DFT results

At the r2SCAN meta-GGA level, Sb substituting for Bi in GdPtBi in F-43m (1 in 8) shows a total spin moment per cell of 56.07 μB and a largest atomic spin magnetic moment of 6.819 μB. At the r2SCAN meta-GGA level, Pt(Au) in P-gold monobromide (1 in 16) (remark: doubtful) shows a total spin moment per cell of 0.333 μB and a largest atomic spin magnetic moment of 0.131 μB. According to GGA-PBE, V(Zr)⁰ in F6O4PbZr3 in Fm-3m (28-atom cell) has a total spin moment per cell of 2 μB and a largest atomic spin magnetic moment of 0.830 μB. At the PBE+D3(BJ) level, V(Se)⁰ in selenium (Se) in P3121 (27-atom cell) (remark: doubtful: the moment doesn't fit the electron count, so bands are partly filled on this k-mesh) shows a total spin moment per cell of 0.521 μB and a largest atomic spin magnetic moment of 0.085 μB. At the HSE06 hybrid DFT level, In substituting for Mg (site 2 of 2) in CdMg2ZnTe4 in Cm (12.5% In) (remark: doubtful) shows a total spin moment per cell of 0.493 μB and a largest atomic spin magnetic moment of 0.134 μB. At the HSE06 hybrid DFT level, P substituting for O in a sheet of H2CdO2 (25% P) (remark: doubtful: the k-mesh, or the interpolation on it, may be too coarse) shows a total spin moment per cell of 0.500 μB and a largest atomic spin magnetic moment of 0.210 μB. At the WC level, H(i)⁰ in potassium tetrafluoromanganate(II) (K2MnF4) in I4/mmm (28-atom cell) shows a total spin moment per cell of 1 μB and a largest atomic spin magnetic moment of 4.516 μB. According to vdW-DF, Te(I) (site 2 of 2) in beta-bismuth monoiodide (1 in 12) (remark: doubtful) has a total spin moment per cell of 0.500 μB and a largest atomic spin magnetic moment of 0.238 μB. At the GGA-PBE level, Cd(Ga) (site 1 of 2) in Ga2N3Sc in P63mc (25% Cd) shows a total spin moment per cell of 1 μB and a largest atomic spin magnetic moment of 0.650 μB. According to DFT-LDA, a neutral Si vacancy in Ge3Si3N8 in P-6 (28-atom cell) (remark: doubtful: the moment doesn't fit the electron count, so bands are partly filled on this k-mesh) has a total spin moment per cell of 3.068 μB and a largest atomic spin magnetic moment of 0.794 μB. According to revTPSS, Ga(Si) in ordered ZnSn0.5Si0.5O3 in P21/c (1 in 4) has a total spin moment per cell of 0.941 μB and a largest atomic spin magnetic moment of 0.075 μB. At the RPBE level, a neutral Bi-on-Zr antisite in ZrCoBi in F-43m (48-atom cell) (remark: doubtful: the moment doesn't fit the electron count, so bands are partly filled on this k-mesh) shows a total spin moment per cell of 0.525 μB and a largest atomic spin magnetic moment of 0.119 μB. According to mBJ, H(i)⁰ in monazite-type bismuth(III) arsenate (24-atom cell) has a total spin moment per cell of 1 μB and a largest atomic spin magnetic moment of 0.287 μB. At the r2SCAN meta-GGA level, C(N) (next to 3 In and 3 Sc) in ordered Sc0.75In0.25N in R-3m (25% C) (remark: doubtful: the moment doesn't fit the electron count, so bands are partly filled on this k-mesh) shows a total spin moment per cell of 0.784 μB and a largest atomic spin magnetic moment of 0.367 μB. At the HSE06@PBE level, In substituting for Cd in a sheet of CdCl2 (14.3% In) (remark: doubtful) shows a total spin moment per cell of 1 μB and a largest atomic spin magnetic moment of 0.274 μB. At the GGA-PBE level, Sb(Te) in K2MnTe2 in Ibam (25% Sb) shows a total spin moment per cell of 9 μB and a largest atomic spin magnetic moment of 3.916 μB.